First-principles data

When RbAsSe3 (Immm) is calculated with HLE16, the average electron effective mass is 1.05 m₀. We ran OFR2 on Cs2SnH6 (cesium tin hydride) (P-3m1) and found that its average electron effective mass is 0.40 m₀. When Mg2HgZnTe4 (magnesium mercury zinc telluride) (P-4m2) is calculated with DFT-PBEsol, the average electron effective mass is 0.10 m₀. When PbHgZn2S4 (lead mercury zinc sulfide) (R3m) is calculated with DFT-r2SCAN, the average electron effective mass is 0.76 m₀. When K4Na4SOSe2 (I4mm) is calculated with DFT-PBEsol, the average electron effective mass is 0.28 m₀. When Ga8P3As4Sb (Pm) is calculated with DFT-r2SCAN, the average electron effective mass is 0.08 m₀. When NaLiSnO3 (C2) is calculated with MS0, the average electron effective mass is 0.43 m₀. We ran DFT-PBEsol on Ba2BO3Cl (P-3m1) and found that its average electron effective mass is 0.53 m₀. When Al5P3Sb2 (I-4m2) is calculated with vdW-DF-C09 (remark: doubtful), the average electron effective mass is 0.25 m₀. We ran DFT-HSE06 on NaLaTe2 (sodium lanthanum telluride) (R-3m) and found that its average electron effective mass is 0.45 m₀. When ordered GeS1.5Se0.5 (P-3m1) is calculated with r2SCAN+D3(BJ), the average electron effective mass is 0.38 m₀. When Zn3SeTe2 (Imm2) is calculated with DFT-PBEsol, the average electron effective mass is 0.08 m₀. We ran TASK on Ag2AlGaO4 (silver aluminum gallium oxide) (P-3m1) (superlattice with 1/1 periodicity) and found that its average electron effective mass is 0.46 m₀. We ran DFT (LDA) on Te4AsP3I4 (P3m1) (remark: doubtful) and found that its average electron effective mass is 0.19 m₀. When RbMgAsBr3Cl3 (P1) is calculated with DFT-r2SCAN, the average electron effective mass is 1.36 m₀. We ran rVV10 on Ag2HfBr5Cl (Cm) (remark: doubtful) and found that its average electron effective mass is 0.61 m₀.